We ran r²SCAN on Al4 Bi3 In2 P3 (P3m1) and found that its density is 5.279 g/cm3, its mean nearest-neighbour (NN) spacing is 2.525 Å, its unit cell dimension a is 4.263 Å, its unit-cell parameter c is 21.13 Å and its average nearest-neighbor distance at the 4-coordinate Bi site is 2.746 Å. When VFeCoSi (F-43m) is calculated with PBEsol, the average DOS within approximately ±0.2 eV of the Fermi level is 0.558 states/eV per atom, the mean Fermi speed is 1.967 10⁵ m/s, the DOS spin polarization near E_F is 83.49 % and the highest spin magnetic moment among all atomic sites is 1.064 μ_B. When ordered Ta0.25Nb0.75Mo (Pmmm) is calculated with PET-OMat-S (machine-learned potential), the average volume per atom is 16.9 Å3/atom. When B1 Cu2 Ga1 S4 (I-4) is calculated with rev-vdW-DF2, the computed E_gap is 1.69 eV. When CaFeO4 (calcium ferrate(VI)) (I-4) (at the lattice parameters of CaRuO4) is calculated with r²SCANh, the computed E_gap is 2.50 eV. When Sn2Si7Ge (Cm) is calculated with HSEsol, the average electron effective mass is 0.26 m_0. When I6 K2 La1 Rb1 (R3) is calculated with SevenNet-l3i5 (machine-learned potential), the elastic modulus C44 is 2.72 GPa, the Poisson's ratio (Hill) is 0.383, the longitudinal sound speed in the polycrystalline material is 1.688 km s⁻¹, the polycrystalline shear wave velocity is 0.736 km s⁻¹ and the Debye temperature Θ_D from the average sound velocity is 65.47 K. We ran LDA on Mn1 Ru1 W2 (Fm-3m) and found that its average volume per atom is 13.7 Å3/atom.